When a B-on-C substitution adjacent to the H interstitial in 4H-carborundum (on the quasi-cubic site of C, net spin 1 μB at charge -1 and 0 μB at charge -2) is calculated with r2SCAN + one-dimensional multiphonon theory with HSE06 coupling (remark: one charge is never the lowest (negative U); the pair isn't bound at some charges; one vibration describes it poorly; such values missed their lab check badly, and real capture can be far faster), the direct multiphonon-emission cross section for conduction-band electron capture at room temperature, q = -1 is 1.2e-19 cm². We ran r²SCAN on a Mg-on-Hf substitution adjacent to the Cu interstitial in monoclinic hafnium dioxide in P2_1/c (charge -1) (remark: such values missed their lab check) and found that its initial-state O 1s core-level binding-energy shift relative to the perfect crystal (single atom 3.1 Å from the defect center, lower value of the 2 inequivalent sites at that distance) is -0.62 eV, its initial-state O 1s core-level binding energy shift relative to the pristine crystal for an atom 3.1 Å from the defect center (higher value of 2 inequivalent site types at that distance) is 0.23 eV and its initial-state O 1s BE shift vs. pristine bulk (one atom, 3.7 Å from defect center) is -0.15 eV. When the band of the Si-O stretch of OH bonded to Si (mixed with the bend of OH bonded to Si; the 3rd highest in wavenumber of 3 such; one mode per cell) at the reacting site after the step O-H* + O-Ru(C5H5)* → (O)2Ru* + CpH (earlier: RuCp2 binds at O-H and loses Cp as CpH) on a-SiO2 (4.1 OH/nm²) (1.5 nm² cell) is calculated with GGA-PBEsol (remark: not checked against measurements; one small patch, and a learned potential made the glass; the product may have lower forms), the integrated IR absorption intensity per cell, polarised along the surface normal is 0.6 km/mol. When AlN in the flat-layer P6_3/mmc-type hexagonal structure (planarity imposed), with Li on 2.08% and Hf on 4.17% of cation sites (stress-free, one quasi-random Al45Hf2LiN48 cell) is calculated with GGA-PBEsol (remark: not checked against measurements), the lattice constant a is 3.323 Å and the c is 4.174 Å. We ran rev-vdW-DF2 on H2 adsorbed on the mixed aluminum/nickel-terminated (110) face of NiAl already covered with 4.3 N(CH3)2 species per square nanometer (0.94 nm² cell) and found that its total net Bader charge summed over the adsorbate atoms is 0.00 e, its change in surface work function after adsorption is -0.01 eV and its upper end of the adsorbate's harmonic vibrational spectrum is 4281 1/cm. We ran r2SCAN+rVV10 on the reaction O-H* + InMe2(dmp) → O-InMe2* + NMe2Pr (first ligand exchange; dmp = 3-dimethylaminopropyl) on hydroxylated In2O3 (bixbyite) (111), 3.4 bridging OH/nm^2 (1.78 nm² cell) (remark: a bond of the adsorbed molecule has already changed) and found that its zero-point vibrational energy (ZPVE) correction to the adsorption energy of the reactant before it reacts is -0.02 eV. We ran DD-PBE0 on HSE06 geometries on a La-on-Zr substitution adjacent to an Y-on-Zr substitution in m-zirconium oxide (charge -1, spin 1/2, about C1 symmetry, nucleus: Zr with 7 O at 2.05 to 2.25 Å, 3.07 Å from the atom with the most spin) (remark: this charge is never the stable one) and found that its e²qQ/h (⁹¹Zr) is -18.2 MHz and its N↑ − N↓ in the atom's Voronoi cell is -0.005 electrons. When the dissociation of adsorbed HCOOH into adsorbed COOH and H on C6H6-precovered Mo(321) (1.2 C6H6 per nm²) (1.67 nm² cell) is calculated with harmonic transition-state theory on RPBE//rev-vdW-DF2, the base-10 logarithm of the forward reaction rate constant in s⁻¹ at 200 °C is 9.3, the base-10 logarithm of the forward reaction rate constant in s⁻¹ at 300 °C is 9.9, the base-10 logarithm of the forward reaction rate constant in s⁻¹ at 400 °C is 10.4 and the log10 of the reverse rate constant in s⁻¹ at 300 °C, per site at unit coverages is 4.8. We ran r2SCAN with half a core hole on an O atom (of a hydroxyl; neighbours Zn at 1.97 Å (which has 4 O), Zn at 2.01 Å (4 O), Zn at 2.06 Å (4 O); H at 1.006 Å; 1.01 Å from the defect) at interstitial H (charge +1; as a hydroxyl; nearest metals Zn at 2.2 Å, Zn at 2.3 Å, Zn at 2.4 Å, Zn at 2.5 Å and Zn at 2.6 Å) in amorphous InZnO_x (In/Zn = 1/5) (1 eV broadening, energy scale calibrated to ZnO's measured peak) (remark: such values missed their lab check; a learned potential made the glass) and found that its O K-edge onset energy (σ = 0.25 Mb) is 534.28 eV, its O K-edge absorption centroid position in the 528–548 eV window is 540.20 eV, its O K-edge XANES peak energy (peak 1 of 2) is 538.6 eV and its energy of the 2nd of 2 maxima in the oxygen K-edge X-ray absorption spectrum is 541.7 eV. When a free-standing 2.98 nm thick (10-10) film of Co in P63/mmc (28 atomic layers, both faces Co-terminated and cut 0.71 Å above the next layer, 300 K, current along [1-210]) is calculated with GGA-PBEsol (remark: not checked against measurements; a lower magnetic state may have been missed), the ballistic Landauer conductance per width is 42.6 G₀/nm, the ballistic Landauer conductance per cross-sectional area G/A is 1.11 ×10¹⁵ S/m², the Sharvin conductance per unit area relative to the bulk value is 0.994, the electrical conductivity normalized to the bulk value for the same constant relaxation time is 0.979 and the majority-spin fraction of the ballistic conductance is 45 %. We ran DD-RSH-CAM on a Hf-on-Ga substitution in cubic ordered Ga0.75Al0.25P in P-43m (an ordered alloy) (remark: spin-orbit coupling matters here, and is left out; less sure for a partly filled d or f shell; this method missed its lab check) and found that its (1+/0) donor level above the valence band is 1.70 eV and its (1+/0) donor level below the conduction band is 0.67 eV. When the band of the antisymmetric Si-N stretch of NH bonded to two Si (mixed with the bend of NH bonded to two Si; 9 modes per cell) on β-Si3N4(0001) with 6.0 Cl and 6.0 NH per nm² (1.5 nm² cell) is calculated with r2SCAN+rVV10 (remark: not checked against measurements), the integrated IR absorption intensity per cell, polarised along the surface normal is 12 km/mol.